DFT results

r2SCAN meta-GGA run on K3Nb3MoO12 in R3m finished: ΔEf = -2.61 eV/atom
r2SCAN meta-GGA run on SrPb4(PO4)3(OH) in P63 finished: ΔEf = -2.19 eV/atom
r2SCAN+U run on LiNi2FeO6 in R3 finished: ΔEf = -1.20 eV/atom
r2SCAN+rVV10 run on YBiO2Br2 in Pmma finished: ΔEf = -2.27 eV/atom